DFT results

* Hf3TiBi2As2 (space group P3m1): DFT (PBEsol) E$_f$ -0.67 eV/atom
* AlCd$_4$Ca$_5$ (space group P4/mmm): rev-vdW-DF2 (remark: doubtful: it includes the strain energy of another functional's geometry) E$_f$ -0.36 eV/atom